DFT results

alpha-CdSO4 by GW (G0W0 from r²SCAN) -> computed bandgap energy 6.41 eV
SnP2Se3S3 [#146] by rev-vdW-DF2 -> computed bandgap energy 0.55 eV
NdPdAg4As2 [#11] by r²SCAN (remark: 4f levels left out) -> computed bandgap energy 0.00 eV
RhSbO4 [I41md] by HSE06 -> computed bandgap energy 2.01 eV
CaPtSb [#62] by HSE06 -> computed bandgap energy 0.00 eV
Ag3SeF [#146] by HSE06 -> computed bandgap energy 1.19 eV
LiLuOF2 [P21/c] by HSE06 -> computed bandgap energy 6.53 eV
KCaYSe3 [#11] by HSE06 -> computed bandgap energy 2.76 eV
AgAl2Cl7 [#9] by HSE06 -> computed bandgap energy 4.99 eV
HgBrCl [Cmc21] by HSE06 -> computed bandgap energy 3.70 eV
RbK4As2 [#166] by r²SCAN+rVV10 -> computed bandgap energy 0.19 eV
Cs3Zr2I9 [#194] by HSE06 -> computed bandgap energy 1.16 eV